r2SCAN+rVV10 run on amorphous SiO₂ surface with 1.4 free OH/nm², etch step (*O)2SiF2 + HF(g) → (*O)SiF3 + *OH (HF breaking the Si-O back bond; once the site has reacted with 1 HF), Si site with initial bond lengths Si-F 1.58, 1.58 Å and Si-O 1.59, 1.60 Å, breaking the 1.60 Å bond, 1.45 nm² cell (remark: one patch of a glass that a learned potential made; one site of one small amorphous model; the surface is metastable, as it has a lower form) finished: Si-F distance at the transition state (a bond that the reaction forms) = 1.90 Å, O-H distance at the transition state (a bond that the reaction forms) = 1.16 Å, scissile F–H bond length in the transition structure = 1.21 Å, scissile Si–O bond length in the transition structure = 1.73 Å, transition-state imaginary frequency ν‡ (lower limit) = 776 cm-1
r2SCAN+rVV10 run on Si(100)-(2×1), with one H on each dimer atom, etch step (*Si)2(*SiH)SiF + HF(g) → (*Si)2SiF2 + *SiH2 (HF breaking the Si-Si dimer bond), 1.18 nm² cell finished: r(Si-F) at the TS, bond formed = 2.02 Å, r(Si-H) at the TS, bond formed = 2.02 Å, F-H separation at the saddle point (bond broken in the reaction) = 1.02 Å, Si-Si interatomic distance at the saddle point, a bond the reaction breaks = 2.92 Å, ν_imag of the transition state (lower bound) = 354 cm-1
r2SCAN+rVV10 run on non-crystalline Al₂O₃ with an areal fluorine density of 7.2 atoms nm⁻², reaction SiMe3(NMe2) → SiMe3* + NMe2* (SiMe3(NMe2) = (dimethylamino)trimethylsilane), 1.11 nm² periodic slab model (remark: one patch of a glass that a learned potential made; the slab has a lower form) finished: d_TS(Si–F) of the bond formed in the reaction = 1.90 Å, d_TS(N–Al) of the bond formed in the reaction = 1.92 Å, d_TS(Si–N) of the bond cleaved in the reaction = 2.09 Å, lower bound on ν_imag of the transition state = 61 cm-1
r2SCAN+rVV10 run on (100)-oriented Si₀.₅Ge₀.₅ with every surface dimer passivated as Si–OH and Ge–H, on alternate sides of the dimer row, etch step (*Ge)(*GeH)(*Si)Si(OH) + HF(g) → (*GeH)(*Si)SiF(OH) + *GeH (HF breaking the Si-Ge back bond), initial d(Si–O) = 1.66 Å, d(Si–Si) = 2.36 Å, d(Si–Ge) = 2.39 and 2.47 Å at the reacting Si, 2.39 Å bond cleaved, 1.22 nm² supercell (remark: one random arrangement of the alloy) finished: Si-F distance at the transition state (a bond that the reaction forms) = 2.06 Å, Ge-H distance at the transition state (a bond that the reaction forms) = 1.74 Å, scissile F–H bond length in the transition structure = 1.31 Å, scissile Si–Ge bond length in the transition structure = 2.75 Å, transition-state imaginary frequency ν‡ (lower limit) = 806 cm-1
r2SCAN+rVV10 run on β-Si3N4(0001) with 6.0 NH2 and 6.0 NH per nm², etch step (*N)2(*NH)SiF + HF(g) → (*N)2SiF2···*NH2 (HF adding across the Si-N back bond (to *NH); biaxially strained by -4%), 1.38 nm² cell finished: Si-F distance at the transition state (a bond that the reaction forms) = 2.26 Å, N-H distance at the transition state (a bond that the reaction forms) = 1.05 Å, scissile F–H bond length in the transition structure = 1.49 Å, transition-state imaginary frequency ν‡ (lower limit) = 264 cm-1